ordered Rb0.5K0.5NbO3 [Pm] by r2SCANh => calculated minimum direct energy gap 3.76 eV, ρ 5.10 g/cc, signed distance to the hull of all other phases (positive above) 19 meV per atom